Calculated properties

Within r2SCAN+rVV10, a top In atom (originally bonded to 3 O and 3 F) carrying 3 OCH3 (the surface has 3 F fewer) on bixbyite-structure In2O3(111) fluorinated to 3.4 F per nm² (in-plane supercell area: 1.78 nm2) is found to have a Bader charge of the In atom of 1.96 e, a total ligand charge from Bader analysis of -1.99 e, an outward shift of the In atom of 0.09 Å, a shortest In–surface bond length of 2.13 Å and a number of remaining In–surface bonds of 3.